Calculated properties

InGaTe₂ [P3m1, trigonal]; rev-vdW-DF2; formation energy: -0.3 eV/atom
BeK₂SiTeSe₃ [P1, triclinic]; HSE06 (remark: doubtful: it includes the strain energy of another functional's geometry); formation energy: -0.9 eV/atom
TaW₂Ti₄Cu₂ [C2/m, monoclinic]; EAM (force field) (remark: doubtful: it relaxed to a cell whose proportions differ from the given one's by over 8%); shear modulus (Hill average): 51.23 GPa; Young's modulus (Hill average): 137.4 GPa; Poisson's ratio (Hill average): 0.342; longitudinal speed of sound in a polycrystal: 4.665 km/s; transverse speed of sound in a polycrystal: 2.289 km/s; elastic Debye temperature: 301.4 K
GaB₅N₃Sb₃ [Cm, monoclinic]; GGA-PBEsol; calculated band gap: 0.0 eV